First-principles data

SnHfV2S8 in P2/m, no. 10, on the lattice of SnHfNb2S8 by rVV10 => total magnetic moment per atom 0.14 μB/atom
iron(II) telluride in Fm-3m, no. 225 by r²SCAN+SOC (remark: not the ground state) => total magnetic moment per atom 1.76 μB/atom
Co4CuAgAl2 in Cmmm, +4.5% biaxial strain in the (001) plane by optB88-vdW => total magnetic moment per atom 0.54 μB/atom
YLu3Co4C4 in I-42m, no. 121 by PBEsol => total magnetic moment per atom 0.11 μB/atom